Calculated properties

Crystal, Case, Functional, Result
"Hf0.5Zr0.5O2 + 6.25 at.% Ce (cation basis), orthorhombic Pbca, antipolar", "coherent with the (111) plane of the polar phase at -2% biaxial strain, in its own most stable orientation, one SQS supercell (Hf15Zr15Ce2O64)", r2SCAN+rVV10, effective coordination number of Ce 6.7; mean bond length of Ce 2.246 Å; effective coordination number of Hf 6.8; mean bond length of Hf 2.124 Å; effective coordination number of Zr 6.8; mean bond length of Zr 2.136 Å
"polar orthorhombic HfO2 containing Ce on 12.5% of the cation sites in a planar arrangement, adjacent cation planes normal to the b axis being filled in turn", Hf28Ce4O64 cell at its equilibrium lattice parameters, r2SCAN+rVV10, effective coordination number of Ce 6.8; mean bond length of Ce 2.272 Å; effective coordination number of Hf 6.8; mean bond length of Hf 2.136 Å; effective coordination number of O 3.4; mean bond length of O 2.147 Å
"antipolar orthorhombic (Pbca) ZrO2 with Ce on 12.5% of the cation sites, with the dopants filling adjacent cation planes in turn, normal to the polar phase's a axis", "stress-free, Zr28Ce4O64 cell", r2SCAN+rVV10, effective coordination number of Ce 6.8; mean bond length of Ce 2.269 Å; effective coordination number of Zr 6.8; mean bond length of Zr 2.155 Å; effective coordination number of O 3.4; mean bond length of O 2.163 Å
tetragonal P42/nmc ZrO2 with Ce substituting 6.25% of the cations, "coherent with the (001) plane of the polar phase at 0% biaxial strain, in its own most stable orientation, one SQS supercell (Zr30Ce2O64)", r2SCAN+rVV10, effective coordination number of Ce 7.4; mean bond length of Ce 2.292 Å; effective coordination number of Zr 6.4; mean bond length of Zr 2.150 Å; effective coordination number of O 3.2; mean bond length of O 2.158 Å
"HfO2 + 6.25 at.% Ce (cation basis), orthorhombic Pbca, antipolar", "coherent with the (001) plane of the polar phase at 0% biaxial strain, in its own most stable orientation, one SQS supercell (Hf30Ce2O64)", r2SCAN+rVV10, effective coordination number of Ce 6.8; mean bond length of Ce 2.259 Å; effective coordination number of Hf 6.9; mean bond length of Hf 2.136 Å; effective coordination number of O 3.4; mean bond length of O 2.139 Å